First-principles data

Calculations on the initial uptake of MoO2Br2 after the inhibitor acetylacetone (enol) (100 Pa; a full layer wherever it stays) on bare TiN(100) vs. a-SiO$_{2}$, σ(OH) = 4.1 nm⁻² (p$_{precursor}$ = 10 Pa) with transition-state theory on rev-vdW-DF2//r2SCAN+rVV10 (no better than guessing on published processes) (remark: this method missed its lab check on sticking probabilities; first steps on ideal surfaces, not a film's selectivity; one patch of a glass that a learned potential made; the limits are for a further step that takes 1 s or no time; the slab has a lower form; this approach missed its lab check on selectivity; uptake on TiN(100) is rough) yield a lower end of the estimated range of log10 of the TiN(100) versus SiO$_{2}$ uptake-rate ratio at 250 °C of -12.5, a lower end of the estimated range of log10 of the TiN(100) versus SiO$_{2}$ uptake-rate ratio at 400 °C of -12.6, a lower end of the estimated range of log10 of the TiN(100) versus SiO$_{2}$ uptake-rate ratio at 550 °C of -12.6, an upper bound on log10(r_TiN(100)/r_SiO$_{2}$) at 250 °C of -2.8, an upper bound on log10(r_TiN(100)/r_SiO$_{2}$) at 400 °C of -2.4 and an upper bound on log10(r_TiN(100)/r_SiO$_{2}$) at 550 °C of -2.1.